Calculated properties

| formula | space group | case | method | remark | formation energy [eV atom⁻¹] |
|---|---|---|---|---|---|
| Zr2Au4Zn3 | C2/m | - | r²SCAN | - | -0.41 |
| Co3Cu3Sn2 | Pmmm | - | WC | doubtful: it includes the strain energy of another functional's geometry | 0.14 |
| Ga7NP3As3 | R3m | - | HSE | doubtful: it includes the strain energy of another functional's geometry | -0.35 |
| Mn13Sn3 | Pm-3m | - | GGA-PBEsol | doubtful | 0.14 |
| TaFe2P2 | P-3m1 | - | optPBE-vdW | - | -0.55 |
| Fe2Co2Al | R-3m | - | r²SCAN | - | -0.29 |
| Nb2V2Si3 | C2/m | - | GGA-PBEsol | - | -0.41 |
| MgZnSn2Sb4 | I-4 | - | HSE | - | -0.16 |
| ordered PbSe0.8Te0.2 | R3m | - | AM05 | doubtful: it includes the strain energy of another functional's geometry | -0.33 |
| MnFeIn | Pnma | - | GGA-PBEsol | - | 0.26 |
| CuZn4O5 | Immm | - | GGA-PBEsol | - | -1.15 |
| Pb4ZnSeTe4 | Cm | - | MS-PBEl | doubtful: it includes the strain energy of another functional's geometry | -0.32 |
| TiMnPd6 | P4/mmm | - | WC | doubtful: it includes the strain energy of another functional's geometry | -0.43 |
| In3HfRh8 | P3m1 | - | GGA-PBEsol | - | -0.23 |
| ScFeSb | P63mc | - | r²SCAN | doubtful: it includes the strain energy of another functional's geometry | -0.45 |
| RuCu3Ga5 | I-4m2 | - | TM | doubtful: it includes the strain energy of another functional's geometry | 0.04 |
| Mo2Si | P-31m | - | GGA-PBEsol | - | 0.28 |
| Ti6NbWFe4 | I4/mmm | - | mBEEF | doubtful: it includes the strain energy of another functional's geometry | -0.22 |
| Al5BP6 | C2/m | - | AM05 | - | -0.13 |
| Sn2CuIn2 | C2/m | - | GGA-PBEsol | - | 0.02 |
| CuAgSe3 | C2 | - | GGA-PBEsol | - | 0.02 |
| Y2ScAlN4 | C2/m | - | GGA-PBEsol | - | -1.64 |
| Hf4C3Se | Cmmm | - | rSCAN | doubtful: it includes the strain energy of another functional's geometry | -1.06 |
| TaWMoCo5 | Amm2 | - | GGA-PBEsol | - | -0.05 |
| Pt3Ni5 | R3m | spins ferromagnetic | rMS-RPBEl | doubtful: it includes the strain energy of another functional's geometry | -0.02 |
| BaAuO2 | Cmmm | - | r²SCAN | - | -1.55 |
| Ir5CoAl4 | P4/mmm | - | BEEF-vdW | - | -0.73 |
| ZrHf2S | Cmcm | - | optB88-vdW | doubtful: it includes the strain energy of another functional's geometry | -0.83 |
| La3Sn4Ge2 | C2/m | - | GGA-PBEsol | - | -0.64 |
| MgInF5 | Immm | - | HSE | - | -3.02 |
| LaOsSbO6 | P312 | - | LDA | doubtful: it includes the strain energy of another functional's geometry | -2.15 |
| AuCu5 | P-62m | - | MS2 | doubtful: it includes the strain energy of another functional's geometry | 0.00 |